Calculated properties

r2SCAN predicts that an O atom (bonded to 2 In, 1 Ga and 1 Zn; 3.09 Å from the defect) at interstitial H (charge +1; as a hydroxyl; nearest metals Ga at 2.5 Å, Zn at 2.5 Å, Zn at 2.7 Å, Ga at 2.7 Å and Ga at 2.8 Å) in amorphous-phase InGaZnO4 (remark: such values missed their lab check; a learned potential made the glass; includes a lasting rearrangement of the glass) has an oxygen-17 quadrupolar coupling C_Q of 2.41 MHz and an EFG tensor asymmetry of 0.68.
B3LYP-D4/C-PCM predicts that the fourth transition state in the aqueous cleavage of the Mo-O bond of MoO2(OH)-OMoO2OH (a cluster model of MoO3) by acetic acid (3 further explicit waters, etchant at 1 mol/L, a path on which the metal first binds the new group; at this point: Mo-O breaks) has a distance between the central Mo and the leaving O of 3.271 Å and a magnitude of the imaginary frequency ν‡ of 42 cm⁻¹.